First-principles data

elemental nitrogen in Immm (under 1.5 GPa) was studied in r2SCAN+D3(BJ), where its relative volume change equals -16.51 %. Within r2SCAN, ZnNbF6 in P312 (under 15 GPa) is found to have a relative volume change of -15.59 %. Ti3TaIn2 in P4/mmm (under 5 GPa) was studied in r2SCAN, where its relative volume change equals -3.864 %. Within r2SCAN, TiSiC2 in P3m1 (under 9 GPa) is found to have a relative volume change of -4.473 %. Within r2SCAN, tellurium in P3121 (under 0.5 GPa) is found to have a relative volume change of -3.312 %. aluminium nitride in P42/mnm (under 12 GPa) was studied in r2SCAN, where its relative volume change equals -5.335 %. Within r2SCAN, magnesium boronitride in P4/mmm (under 5 GPa) is found to have a relative volume change of -3.595 %. Within HSE06, H4NF in P63mc (at 3 GPa) is found to have a relative volume change of -7.646 %.